Simulation summary

With r2SCAN, we obtain for an Ar interstitial in cubic Ta (Im-3m) (ground-state configuration, Ar adjacent to 6 Ta) a shortest Ar-Ta distance of 2.27 Å and a distance of Ar from the nearest ideal Ta site of 1.65 Å.

With r2SCAN, we obtain for argon trapped by the nitrogen vacancy in trigonal NTa2 (P-31m) (vacancy-trapped Ar, energetically preferred among inequivalent N sites, 4 Ta and 2 N nearest neighbours, host Ta pushed off their lattice sites) a shortest Ar-Ta distance of 2.33 Å, a shortest Ar-N distance of 2.80 Å, a distance of Ar from the nearest ideal N site (a vacated one) of 0.98 Å and a distance of Ar from the nearest vacated Ta site of 1.6 Å.